According to HSE06 on r2SCAN geometries, an O atom (bonded to 1 In, 1 Ga and 1 Zn; to 1 In, 1 Ga and 2 Zn without the defect; 2.71 Å from the defect) at an O vacancy (charge +2; the missing O was bonded to 1 In, 2 Ga and 1 Zn; nearest metals In at 2.2 Å, Zn at 2.4 Å, Ga at 2.5 Å, Ga at 2.8 Å and In at 3.1 Å) in amorphous InGaZnO4 (cooled at 3 K/ps) (remark: such values missed their lab check; a learned potential made the glass) has a ¹⁷O quadrupolar coupling constant C_Q of 4.59 MHz.